Simulation summary

Compound & System & Theory & Remark & BE(Ir 4f7/2) relative to the Fermi edge with single-line experimental calibration [eV] & Ir 4f7/2 relative binding energy (substrate line set to zero) [eV] & Ir 4f7/2 CLS in the initial-state approximation, relative to the substrate peak [eV] & Final-state (screening) contribution to the Ir 4f7/2 binding energy shift from the substrate line [eV] \\
\hline
clean Ir(111) surface & surface Ir atom (bonded to 9 Ir, and to N of the adsorbate; 0.1 Å above the adsorbate-free surface's top heavy atom) beside the adsorbed product of the step NMe2* → MeN=CH2* + H* (earlier: NMe2 is adsorbed alone), surface coverage 0.98 nm⁻² & r2SCAN ΔSCF on r2SCAN+rVV10 geometries & its lab check passed, but had no case like this; the product may have lower forms & 60.69 & -0.12 & -0.22 & 0.10 \\